{"compound": "bare RuAl(110)", "system": "surface Ru atom (bonded to 6 Al and 4 Ru, and to Cl and Mo of the adsorbate; 0.3 Å above the adsorbate-free surface's top heavy atom) beside reacted MoO2Cl2 (split into Cl2MoO (on Al and Ru) and O (on Al and Ru)), coverage 1.00 per nm²", "method": "r²SCAN ΔSCF on r²SCAN+rVV10 geometries", "remark": "its lab check passed, but had no case like this; other products may be lower", "Ru 3d5/2 relative binding energy (substrate line set to zero) [eV]": 0.50, "initial-state Ru 3d5/2 chemical shift referenced to the substrate signal [eV]": 0.57, "Ru 3d5/2 core-level shift from the substrate line (final-state part only) [eV]": -0.07}